crystal  symmetry  method  reflectance (450 nm) [%]  reflectance (550 nm) [%]  reflectance (633 nm) [%]  reflectance (650 nm) [%]
NiPo  P63/mmc  r2SCAN meta-GGA  42  66  68  68
TaNb2W  P2/m  r2SCAN meta-GGA  53  55  55  56
Sr2Pt4AlGe3  P-4m2  r2SCAN meta-GGA  48  59  61  62
Zr2GaBi3  P-4m2  r2SCAN meta-GGA  54  53  49  48
LaZn  Pnma  r2SCAN meta-GGA  63  66  65  65
YAgAu  P4/nmm  r2SCAN meta-GGA  52  50  49  49
Pd2AgAl8  C2/m  r2SCAN meta-GGA  68  65  63  63
V2Mo  C2/m  r2SCAN meta-GGA  55  60  60  60
LaZr8  I4/mmm  r2SCAN meta-GGA  57  60  63  64
Sc2Rh5InB2  P4/mbm  r2SCAN meta-GGA  44  51  51  51
Mo6RuGa  Pm-3  r2SCAN meta-GGA  65  67  66  66
Mg4Ag2Al  R-3m  r2SCAN meta-GGA  77  79  75  73
W2Mo5  C2/m  r2SCAN meta-GGA  60  58  58  58
MgPt4Zn2Ge  P4/mmm  r2SCAN meta-GGA  49  49  56  57
Sc3Mg2Pd  Cmmm  r2SCAN meta-GGA  48  55  57  57
SrNiCu2  R-3m  r2SCAN meta-GGA  53  54  53  52
MgAg8Sn2  C2/m  r2SCAN meta-GGA  73  75  75  75
Au5ZnIn  Cmcm  r2SCAN meta-GGA  69  73  74  74
Ca2LaAg2Sn2  R-3m  r2SCAN meta-GGA  43  54  46  46
Sm  Fm-3m  r2SCAN meta-GGA  56  59  62  63
Cu3Ag  C2/m  r2SCAN meta-GGA  56  67  76  79
Co3NiAlGe3  R3  r2SCAN meta-GGA  41  47  54  53
CsCl-type CuBe  -  r2SCAN meta-GGA  83  96  96  97
Mg4Ir2B3  C2/m  r2SCAN meta-GGA  34  35  40  41
Ni2PtGe4  R-3m  r2SCAN meta-GGA  57  51  52  53
RhIrCu  P4/nmm  r2SCAN meta-GGA  71  75  76  76
FrHgAs  P6_3/mmc  r2SCAN+rVV10  39  32  30  30
Sc2ZrAu4Zn2  Amm2  r2SCAN meta-GGA  50  57  58  58
SmCuP2  I4/mmm  r2SCAN meta-GGA  40  43  49  49
Pd8AlSb2  Immm  r2SCAN meta-GGA  54  59  61  61
YCu6Al6  Immm  r2SCAN meta-GGA  54  57  56  56
Zr3Au4  I4/mmm  r2SCAN meta-GGA  52  54  50  50